| Compound | Symmetry | Method | Remark | Density [g/cm^3] | measured |
|---|---|---|---|---|---|
| Ca$_2$RhO$_4$ | Pbam, No. 55 | r2SCAN | - | 4.78 | - |
| lutetium tantalate | I4$_1$/a, No. 88 | r2SCAN | elastically unstable | 9.80 | LuTaO4 (phase not stated): density = 9.75 g/cm³ |
| Sr$_3$LaAl$_3$TaO$_{12}$ | Cmmm, No. 65 | r2SCAN | - | 6.22 | - |
| strontium tetrachloroaluminate | I4$_1$/acd, No. 142 | r2SCAN+rVV10 | - | 2.18 | - |
| YCo4Ga8 | I4/mmm | r2SCAN | - | 7.94 | - |
| La$_3$BiO$_4$Se$_3$ | Amm2, No. 38 | r2SCAN | elastically unstable | 6.71 | - |
| IrInH$_6$ | C2, No. 5 | r2SCAN+rVV10 | elastically unstable | 6.37 | - |
| La$_2$RhAgBi$_4$ | P-4m2, No. 115 | r2SCAN+rVV10 | - | 10.1 | - |
| CaCoAs$_2$ | P4/nmm, No. 129 | r2SCAN | - | 5.43 | - |
| Bi$_2$ZrF$_{11}$ | Ibam, No. 72 | r2SCAN | - | 5.43 | - |
| Y$_3$Ga$_4$Al$_4$ | Immm, No. 71 | r2SCAN | - | 4.97 | - |
| Ti$_4$MnIn$_3$ | P4/mmm, No. 123 | r2SCAN | - | 6.97 | - |
| BaFe$_4$Sb$_2$O$_{12}$ | I4/m, No. 87 | r2SCAN+U | elastically unstable | 5.55 | - |
| La2NiZn3 | Pmm2 | r2SCAN | elastically unstable | 6.73 | - |
| C$_{10}$H$_{16}$ClNO | P2$_1$, No. 4 | r2SCAN+rVV10 | - | 1.29 | - |
| Ca$_2$NiPt$_4$Si$_3$ | P-4m2, No. 115 | r2SCAN | elastically unstable | 9.70 | - |